With DFT-r2SCAN, we obtain for SnSi2 [P3m1] (+3.6% biaxial strain in the (0001) plane, other dimensions held) a ⟨dNN⟩ of 2.524 Å, a distance from tin to the closest atom in its first coordination shell of 2.617 Å and a longest Sn bond length in the first coordination shell of 2.640 Å.